Formula, Space group, Case, Method, Remark, Result
trigonal NbMoCN, P3m1, "P3m1 ordering, 62% unlike pairs", DFT (PBEsol), doubtful: it includes the strain energy of another functional's geometry, energy relative to the P3m1 order with 25% unlike pairs 12.62 meV/atom
trigonal TiAl5, P-3m1, -, DFT (r2SCAN), -, bulk modulus 97 GPa